Simulation summary

| formula | functional | zero-point energy change on adsorption [eV] | net Bader charge on the adsorbate [e] | work function change on adsorption (one adsorbate per 1.03 nm²) [eV] | highest harmonic wavenumber of the adsorbate [cm-1] |
|---|---|---|---|---|---|
| CH₂CF₂/Ir(111) | rev-vdW-DF2 | 0.02 | -0.28 | 0.08 | 3037 |